Simulation summary

Calculations on Li2FeCl4 in Imma with r2SCAN+U+rVV10 yield a formation enthalpy of -1.7 eV/atom.
Calculations on hexagonal gadolinium indate with DFT (r2SCAN) yield a flatness of the equilibrium crystal habit of 1, an average surface energy of the equilibrium crystal shape of 1.181 J/m² and an E_f of a 5 nm nanoparticle of -2.646 eV/atom.
Calculations on lithium zinc oxide (Li6ZnO4) in P42/nmc, tetragonal with DD-RSH-CAM with spin-orbit coupling yield a calculated Eg^dir − Eg (DD-RSH-CAM) of 0.00 eV.
With r2SCAN+rVV10, we obtain for Ag4TeS5 in P-1 a formation enthalpy of 0.0 eV/atom.
With DFT (r2SCAN), we obtain for lithium neptunium oxide (LiNpO4) in P21/c, monoclinic a compression modulus of 58 GPa.
With HSE06 (on a learned potential's structures, which DFT didn't relax again where its forces were small, with any size correction from that potential's own relaxations, and in HSE06's lattice), we obtain for LaBO3 in Pnma (remark: here with no correction for the supercell's size) an O vacancy migration barrier for 3D diffusion (HSE06) of 1.38 eV.
With DFT (r2SCAN), we obtain for the (010) surface of Mn8CoNi9Al18 intermetallic in C2/m, monoclinic a γ_surf of 1.7 J/m².
With DFT (r2SCAN), we obtain for Lu3Co2Al3 intermetallic in Cmcm, orthorhombic a largest local moment of 1.18 μB, a magnetization of 0.00 T, a magnitude of the spin polarization at the Fermi level of 0.00 % and an energy of the lowest non-ferromagnetic order relative to the ferromagnetic state of -7 meV per magnetic atom.